First-principles data

Task: estimate the binary-encounter-Bethe (BEB) theory on Hartree-Fock orbitals with an ωB97M-V threshold result for gaseous B(vinyl)2 (name: divinylboron) (remark: not checked against measurements).
Answer: total electron-impact ionization cross section Q_ion(8 eV) 0.403 Å², total electron-impact ionization cross section Q_ion(10 eV) 0.821 Å², total electron-impact ionization cross section Q_ion(12 eV) 1.36 Å², total electron-impact ionization cross section Q_ion(15 eV) 2.55 Å², total electron-impact ionization cross section Q_ion(20 eV) 4.89 Å² and total electron-impact ionization cross section Q_ion(30 eV) 8.44 Å²

Task: estimate the r2SCAN meta-GGA result for an arsenic-on-hafnium substitution in monoclinic hafnium oxide (defect charge of +1) (remark: such values missed their lab check, which had only other elements; the frozen core may make Hf's shifts 10 to 20% too large).
Answer: defect-induced change in the 4f binding energy of one hafnium atom 3.1 Å from the center of the defect (initial-state model, relative to the perfect crystal) 0.21 eV, defect-induced change in the 4f binding energy of one hafnium atom 3.3 Å from the center of the defect (initial-state model, relative to the perfect crystal) 0.34 eV, initial-state Hf 4f BE shift vs. the perfect crystal (avg. of 2 atoms, 3.4 Å from defect center) 0.23 eV, initial-state Hf 4f BE shift vs. the perfect crystal (avg. of 2 atoms, 3.6 Å from defect center) -0.01 eV and defect-induced change in the 4f binding energy of one hafnium atom 3.8 Å from the center of the defect (initial-state model, relative to the perfect crystal) 0.51 eV

Task: estimate the PBEsol ΔSCF on r2SCAN+rVV10 geometries result for a C atom (in C2H3O2; bonded to 3 H and C) of reacted acetic acid (split into C2H3O2 (on Y) and H (on O)) on Y2O3(111) (bixbyite, clean surface) (coverage 0.52 × 10¹⁴ cm⁻²) (remark: not checked against measurements; other products may be lower).
Answer: C 1s XPS chemical shift referenced to the C atom bonded to C and 3 H in the free AcOH molecule -1.09 eV

Task: estimate the r2SCAN-D4/SMD//B3LYP-D4 result for the cleavage of the Si–Ge bond by aqueous HF2⁻ in the SiHF2-GeH3 cluster model of SiGe (associative attack at 1 molar etchant, with 3 more water molecules included explicitly) (remark: this method missed its lab check).
Answer: free energy of the pre-reaction complex with respect to the isolated reactants at 25 °C 27.4 kJ/mol, relative Gibbs energy of intermediate 1 (adduct, 25 °C, separated reactants = 0) -8.2 kJ/mol, ΔG‡ of TS2 (Si–F bond making with H transfer, 25 °C) measured from the separated reactants 18.2 kJ/mol, free energy of intermediate 2 (an adduct) with respect to the isolated reactants at 25 °C 11.1 kJ/mol, G(TS3, Si-Ge breaking) − ΣG(isolated reactants) at 25 °C 23.8 kJ/mol and Gibbs free energy of intermediate 3 (bond cleaved, new group on the central atom) relative to the separated reactants at 25 °C -18.7 kJ/mol

Q: What does ωB97M-V//ωB97X-D3(BJ) give for the gas-phase dissociation GaMe3(NMe3)⁺ → GaMe3 + NMe3⁺ (remark: not checked against measurements)?
A: The dissociation energy D_0 is 0.93 eV.

Task: estimate the rev-vdW-DF2 result for the reaction of adsorbed Al(N(CH3)2)2 with adsorbed TiCl4 to form adsorbed Al(N(CH3)2)2Cl and TiCl3 on the Al-terminated (110) surface of γ-TiAl (remark: this method puts whole depositions too far uphill).
Answer: energy of reaction with all species adsorbed separately 0.15 eV

Task: estimate the r2SCAN+rVV10 result for the reaction Me* → CH2* + H* (ligand's decomposition on a metal; following CH4 → Me* + H) on bare Ir(111) (1.02 nm² cell).
Answer: ZPE correction to the barrier -0.11 eV and zero-point vibrational contribution to the energy of reaction -0.14 eV

Task: estimate the B2GP-PLYP-D3(BJ)//ωB97X-D3(BJ) result for the gas-phase dissociative ionization e⁻ + SiMe2(OH) → SiMe(OH) + CH3⁺ + 2 e⁻ (remark: not checked against measurements).
Answer: thermodynamic threshold (T = 0 K) 11.99 eV

Q: What does r2SCAN meta-GGA give for tetragonal yttrium tetraboride (YB4) (No. 127) (r²SCAN geometry)?
A: The (ρ₀λ)_a, constant mean free path is 41.5 ×10⁻¹⁶ Ω m², the resistivity–mean free path product for transport along c, constant-λ approximation is 19.9 ×10⁻¹⁶ Ω m² and the ρ·λ (constant-MFP model, with ρ taken as 3/Tr σ) is 30.5 ×10⁻¹⁶ Ω m².

Q: What does rev-vdW-DF2//r2SCAN+rVV10 give for the reaction N-H* + Ru(cymene)(chd) → N-Ru(chd)(cymene·H)* (Ru(cymene)(chd) = (1,3-cyclohexadiene)(p-cymene)ruthenium) on non-crystalline Si3N4 with 4.3 surface NH2 and 4.3 surface NH per square nanometer (surface cell area 1.16 nm²) (remark: r2SCAN+rVV10 missed its lab check on barriers; a lower path may exist; crowded by its periodic images; its edge-sharing tetrahedra may be unusually reactive; one patch of a glass that a learned potential made; the saddle may be that of another motion; the slab has a lower form)?
A: The activation barrier from the adsorbed state is 1.70 eV and the apparent barrier (transition state vs. separated reactants) is 0.81 eV.

Q: What does B2GP-PLYP-D3(BJ)//ωB97X-D3(BJ) give for the gas-phase dissociative electron attachment e⁻ + TiBr2 → TiBr + Br⁻ (remark: not checked against measurements)?
A: The thermodynamic threshold (T = 0 K) is 1.20 eV.

Q: What does HSE06 on r2SCAN geometries give for In_Ga at the (0001) I1 stacking fault in hexagonal gallium nitride (GaN) (No. 186) (defect charge of 0) (remark: not checked against measurements)?
A: The E_seg at the site nearest the fault plane, negative for binding is -0.007 eV.

Task: estimate the r2SCAN with semicore states result for an In atom (bonded to 5 O at 2.03 to 2.21 Å) in amorphous mixed oxide of indium, gallium and zinc in the atomic proportions 4:2:3 (quenched, defect-free, sample ID 5) (remark: such values missed their lab check, which had only other elements; a learned potential made the glass).
Answer: indium-115 quadrupolar coupling C_Q -223 MHz

Task: estimate the PBEsol ΔSCF on r2SCAN geometries result for an indium–oxygen divacancy in monoclinic IGZO (InGaZnO4) (No. 10) (Ga and Zn ordered in rows, charge -1, on the O site with 1 Zn at 1.98 Å and 3 In at 2.15 to 2.17 Å and the In site with 6 O at 2.15 to 2.21 Å, atom: O with 1 Zn at 1.88 Å and 2 In at 2.06 Å, 2.4 Å from the defect) (remark: such values missed their lab check).
Answer: O 1s binding energy shift with respect to the corresponding site in the pristine bulk -1.34 eV and O 1s core-level binding energy shift relative to the average over O sites in the perfect crystal -1.57 eV

Q: What does r2SCAN ΔSCF give for a phosphorus interstitial in zincblende indium phosphide (No. 216) (charge -1, atom: P with 1 P at 2.18 Å and 2 In at 2.46 to 2.50 Å, part of the defect) (remark: such values missed their lab check, which had only other elements; one k-point can split like atoms by about 0.3 eV)?
A: The P 2p BE shift vs. pristine crystal is -1.06 eV, the initial-state contribution to the P 2p core-level shift relative to the perfect crystal is -1.11 eV and the final-state contribution to the P 2p core-level shift relative to the perfect crystal is 0.05 eV.

Task: estimate the scalar-relativistic PBE0 result for an isolated pair of neutral Br and Pt atoms (lowest electronic state found, relative to the separate atoms) (remark: not checked against measurements; lacks spin-orbit coupling, which matters here).
Answer: pair interaction energy at an interatomic distance of 1.1 Å 135.9 eV, pair interaction energy at an interatomic distance of 1.2 Å 84.11 eV, pair interaction energy at an interatomic distance of 1.3 Å 51.81 eV, pair interaction energy at an interatomic distance of 1.4 Å 31.33 eV, pair interaction energy at an interatomic distance of 1.5 Å 18.21 eV and pair interaction energy at an interatomic distance of 1.6 Å 9.783 eV

Task: estimate the r2SCAN with semicore states result for an O atom (bonded to 1 In, 2 Ga and 1 Zn at 1.93 to 2.18 Å) in amorphous In-Ga-Zn oxide (In:Ga:Zn = 2:2:1) (defect-free, quenched sample 3) (remark: such values missed their lab check; a learned potential made the glass).
Answer: NQCC C_Q for ¹⁷O 3.15 MHz

Q: What does B2GP-PLYP-D3(BJ)//ωB97X-D3(BJ) give for gaseous Mg(OMe) (name: methoxomagnesium) (remark: not checked against measurements)?
A: The vertical IE is 7.46 eV, the adiabatic ionisation energy is 7.38 eV, the EA_v is 1.00 eV, the adiabatic electron affinity EA_ad is 1.10 eV and the vertical detachment energy (VDE) of the anion is 1.14 eV.

Task: estimate the TASK result for interstitial H near the Si(001)/Si3N4 interface (depth 1.6 Å in Si (interface 2), bonded to 2 Si in charge state +1 and to 1 Si in charge state -1) (remark: one site in one model; one charge is only metastable; the same calculation in HSE06 missed its lab check).
Answer: +1/0 trap level above the silicon valence band edge 1.08 eV

Task: estimate the r2SCAN+rVV10//rev-vdW-DF2 result for the (001) surface of tetragonal tantalum trialuminide (Al3Ta) (No. 139) (outer planes as cut: AlTa/Al2/AlTa/Al2 at depths of 0.0/2.1/4.3/6.4 Å, axes: 3.8 × 3.8 × 8.6 Å) (remark: not checked against measurements).
Answer: surface energy (at mid-range chemical potentials) 2.84 J/m2

Q: What does PBE0-D3(BJ)/SMD//B3LYP-D4 give for the aqueous cleavage of the Si-O bond of SiF-O at a corner of the cube Si8O12, whose other corners bear H (a cluster model of SiO2) by water (3 further explicit waters, in pure water, associative path) (remark: this method missed its lab check; the change with temperature is unreliable)?
A: The log10 k (Eyring, per bond, k in s⁻¹, 80 °C, pure water) is 1.9 and the log10 k (Eyring, per bond, k in s⁻¹, 160 °C, pure water) is 2.3.

Q: What does scalar-relativistic ωB97M-V give for a pair of neutral F and Mo atoms in vacuum (lowest-lying state found, central collision (b = 0), energy in the centre-of-mass frame) (remark: not checked against measurements)?
A: The distance of closest approach at 1000 eV is 0.4551 Å and the distance of closest approach at 3000 eV is 0.2976 Å.

Task: estimate the transition-state theory on RPBE//r2SCAN+rVV10 result for the reaction N-H* + AlCl3 → N-AlCl2* + HCl (first ligand exchange) on (101) surface of α-cristobalite SiO2 with a surface NH2 density of 4.9 nm⁻² (1.63 nm² supercell) (remark: r2SCAN+rVV10 missed its lab check on barriers; a higher saddle may lie on the way; the products lie above the transition state; the surface is metastable, as it has a lower form).
Answer: log10[k(100 °C)/s⁻¹], starting from the adsorbed state -5.6, log10[k(200 °C)/s⁻¹], starting from the adsorbed state -1.9, log10[k(300 °C)/s⁻¹], starting from the adsorbed state 0.5 and log10[k(400 °C)/s⁻¹], starting from the adsorbed state 2.1

Task: estimate the scalar-relativistic PBE0 result for a pair of neutral Cr and Re atoms in vacuum (lowest-lying state found, central collision (b = 0), energy in the centre-of-mass frame) (remark: not checked against measurements).
Answer: distance of closest approach at 300 eV 0.840 Å, distance of closest approach at 1000 eV 0.633 Å and distance of closest approach at 3000 eV 0.4564 Å